DFT results

Ta2NbO7F (Cmmm) by r2SCAN => volume 12.1 Å³/atom